Simulation summary

Within r²SCAN, HfGe3 (Cmcm) is found to have a volume of 19 Å³/atom.
ReTi₈Ba₅O₂₃ (P1, triclinic) was studied in r²SCAN+U, where its magnetisation with spins free to turn equals 0.00 T and its net moment per magnetic atom with spins free to turn equals 0.00 μB.
In₃Rh₂Zr₃ (P-62m, hexagonal) was studied in r²SCAN, where its bulk modulus equals 127 GPa.
Within r²SCAN, the (0001) surface of B6P (R-3m) (remark: may be polar) is found to have a surface energy of 3.4 J/m2.
Within r²SCAN+rVV10, Zn4PF5 (P2) is found to have a density of 4.83 g/cm³, an energy above competing phases of 40 meV/atom, a cohesive energy of 3.46 eV/atom and a states at Fermi level of 0.03 per eV per atom.
Ag2Cu2FeGa3Se8 (P-4m2) was studied in r²SCAN, where its net magnetic moment equals 0.0 μB/atom.
Lu2MnO4 (Pbca) was studied in r²SCAN+U, where its volume equals 12 Å³/atom.
Within DFT-LDA, calcite-type AlBO3 (R-3c) (compare: mixture) is found to have a theoretical band gap in LDA of 5.78 eV.